1. CdHfSi$_{2}$O$_{7}$ (space group #5): MACE-MPA-0 (machine-learned potential) energy of formation -2.9 eV/atom
2. V$_{2}$Se$_{5}$ (vanadium selenide) (space group #65): DFT-PBE net moment 0.1 μB/atom
3. LiPbSn intermetallic (space group #194): DFT (LDA) energy of formation -0.2 eV/atom
4. ScGaAl$_{2}$N$_{4}$ (scandium gallium aluminum nitride) (space group #6), +4.5% biaxial strain in the (010) plane: DFT-PBEsol mean electron mass 0.29 m_e
5. KAl$_{2}$TaO$_{6}$ (potassium aluminum tantalum oxide) (space group #99): RPBE (remark: doubtful: the gap is so narrow that the bands may be inverted) hole mass (harmonic mean over directions) 2.199 m_e
6. orthorhombic perovskite barium zirconium trisulfide: PET-OMAD-S (machine-learned potential) energy of formation -1.9 eV/atom
7. ordered TiGe$_{0.25}$Si$_{1.75}$ (space group #5), -3.6% uniaxial strain along [010]: DFT-r2SCAN calculated band gap 0.0 eV
8. GaTe (gallium monotelluride), ultrathin sheet, +4% uniaxial strain in its plane, at right angles to a shortest lattice vector, other dimensions held: HSE06@PBE calculated band gap 2.3 eV
9. Pb2ZrTiO6 (space group P4mm), -3% uniaxial strain along [001]: DFT-PBE calculated band gap 2.4 eV
10. PbSnSSe (space group #38), -2% uniaxial strain along [100]: r2SCAN+rVV10 calculated band gap 0.7 eV
11. CuMgO2 (space group P-6m2, hexagonal): DFT-PBE energy of formation -1.6 eV/atom
12. MnFeTi$_{2}$O$_{6}$ (manganese iron titanium oxide) (space group #146), at 4.5 GPa: DFT-PBEsol change in volume -2.362 %
13. ZrGe$_{2}$ (zirconium digermanide) (space group #63), +3.6% uniaxial strain along [100], other dimensions held: DFT-PBEsol mean distance to the nearest neighbour 2.711 Å, shortest distance from Zr to its first shell of neighbours 2.797 Å, longest distance from Zr to its first shell of neighbours 3.141 Å
14. AlGaAsP (space group #25): BLYP mean electron mass 0.35 m_e
15. AuInNCl (space group #160): DFT-PBE (remark: doubtful) density of states within about 0.2 eV of the Fermi level 0.125 states/eV per atom
16. MoCo$_{2}$B$_{4}$ (molybdenum cobalt boride) (space group #71), -1.5% biaxial strain in the (010) plane: DFT-r2SCAN density of states within about 0.2 eV of the Fermi level 0.244 states/eV per atom
17. TiSiO$_{4}$ (titanium orthosilicate) (space group #65): PW91 volume 9 Å³/atom
18. MgSn$_{5}$O$_{6}$ (magnesium tin oxide) (space group #8): PBEsol+D3(BJ) (remark: doubtful: it includes the strain energy of another functional's geometry) energy of formation -1.5 eV/atom
19. ilmenite-type magnesium metagermanate (space group #148), at 2.5 GPa: DFT (LDA) mean electron mass 0.34 m_e
20. KSrLaWO$_{6}$ (space group #216): GW (G0W0@PBE) calculated smallest direct gap 3.800 eV
21. BiIn$_{3}$O$_{6}$ (bismuth indium oxide) (space group #146), -1.2% biaxial strain in the (11-20) plane: MACE-MPA-0 (machine-learned potential) volume 14 Å³/atom
22. Hg3Bi2 (space group P-3m1): DFT-PBEsol (remark: doubtful: it relaxed to a cell whose proportions differ from the given one's by over 8%) lowest optical phonon at the zone centre (negative if imaginary) 33.14 cm⁻¹
23. ordered Sn$_{0.5}$Si$_{0.5}$C (space group #156), -1.5% biaxial strain in the (0001) plane: MACE-MPA-0 (machine-learned potential) volume 13 Å³/atom
24. Ti2GaC MAX phase (space group P63/mmc), +3.6% shear strain between [0001] and [11-20]: DFT-PBEsol density of states within about 0.2 eV of the Fermi level 0.333 states/eV per atom, energy relative to the unstrained cell 6.129 meV/atom, shear stress 4.039 GPa